Relaxed structures from a DFT study of the gas-phase ligand exchange ZrH3Cl + BH3 → ZrH4 + BH2Cl

They can include metastable forms and fragments. Learned potentials proposed many of the starting structures.

The reactants' complex (1 B, 1 Cl, 6 H and 1 Zr atoms, singlet), relaxed in ωB97X-D3(BJ):
9
pbc="F F F"
Zr -0.656 -0.209 0.692
Cl 0.063 -0.788 2.832
H -1.73 1.27 0.84
H 1.347 -0.013 0.175
H -1.658 -1.6 0.04
B 0.846 0.283 -0.94
H 0.094 -0.695 -1.197
H 1.652 0.537 -1.777
H 0.044 1.216 -0.666
